Computed values

When gaseous nBuOH (name: 1-butanol) is calculated with ωB97M-V//ωB97X-D3(BJ), the O 2p contribution to the orbital from which the electron is removed in vertical ionisation is 59 %, the H 1s contribution to the orbital from which the electron is removed in vertical ionisation is 21 %, the C 2p contribution to the orbital from which the electron is removed in vertical ionisation is 18 % and the root-mean-square radius of the orbital emptied on vertical ionisation is 1.6 Å.

We ran ωB97M-V//ωB97X-D3(BJ) on gaseous InOCl (name: chlorooxoindium) and found that its O 2p contribution to the orbital from which the electron is removed in vertical ionisation is 89 %, its In 5p contribution to the orbital from which the electron is removed in vertical ionisation is 7 % and its root-mean-square radius of the orbital emptied on vertical ionisation is 1.1 Å.

We ran ωB97M-V//ωB97X-D3(BJ) on gaseous AsOI (name: iodooxoarsenic) and found that its O 2p contribution to the orbital from which the electron is removed in vertical ionisation is 46 %, its I 5p contribution to the orbital from which the electron is removed in vertical ionisation is 36 %, its As 4p contribution to the orbital from which the electron is removed in vertical ionisation is 9 %, its As 4s contribution to the orbital from which the electron is removed in vertical ionisation is 6 % and its root-mean-square radius of the orbital emptied on vertical ionisation is 2.0 Å.

When gaseous TiF(OH)3 (name: fluorotrihydroxotitanium) is calculated with ωB97M-V//ωB97X-D3(BJ), the O 2p contribution to the orbital from which the electron is removed in vertical ionisation is 95 % and the root-mean-square radius of the orbital emptied on vertical ionisation is 1.9 Å.

We ran ωB97M-V//ωB97X-D3(BJ) on gaseous TeO(OH)2 (name: dihydroxooxotellurium) and found that its O 2p contribution to the orbital from which the electron is removed in vertical ionisation is 88 %, its Te 5p contribution to the orbital from which the electron is removed in vertical ionisation is 4 %, its Te 5s contribution to the orbital from which the electron is removed in vertical ionisation is 4 % and its root-mean-square radius of the orbital emptied on vertical ionisation is 1.4 Å.

When gaseous SnH(OH)3 (name: hydridotrihydroxotin) is calculated with ωB97M-V//ωB97X-D3(BJ), the O 2p contribution to the orbital from which the electron is removed in vertical ionisation is 82 %, the H 1s contribution to the orbital from which the electron is removed in vertical ionisation is 15 % and the root-mean-square radius of the orbital emptied on vertical ionisation is 2.0 Å.